Simulation summary

an O vacancy near the interface of monoclinic ZrO2(001) on amorphous SiO2, 2.6 Å into the monoclinic ZrO2 from interface 2, at a site bonded to 4 Zr
functional: TASK
remark: one site in one model; shallow levels aren't counted
equilibrium defect charge state for E$_F$ at the monoclinic ZrO$_2$ VBM: 2 e
stable q for E$_F$ = CBM of monoclinic ZrO$_2$: 0.00 e